Computed values

formula & symmetry & method & result \\
\hline
Ti$_{3}$Fe$_{8}$In & R3m & r2SCAN & bulk resistivity times mean free path along the axis where the product is largest 23.4 ×10⁻¹⁶ Ω m²; spin polarization of the current 34 % \\
HfRhGe & P$\bar{6}$2m & r2SCAN & B$_{0}$ 192 GPa \\
Ba2LaPaS6 & P21/c & HSE06 & calculated smallest valence-to-conduction band separation at the same k-point 3.24 eV; bandgap calculated with spin–orbit coupling (SOC) 3.06 eV; calculated lowest direct bandgap including spin-orbit interaction 3.10 eV \\
AcFeTh$_{2}$N$_{5}$ & I4/mcm & r2SCAN & Fermi-level DOS projected onto Fe 3d orbitals (per eV per Fe atom) 0.53; Fermi-level DOS projected onto Ac 6d orbitals (per eV per Ac atom) 0.059; Fermi-level DOS projected onto Ac 5f orbitals (per eV per Ac atom) 0.040; Fermi-level DOS projected onto Th 6d orbitals (per eV per Th atom) 0.067; Fermi-level DOS projected onto Th 5f orbitals (per eV per Th atom) 0.069; Fermi-level DOS projected onto N 2p orbitals (per eV per N atom) 0.19 \\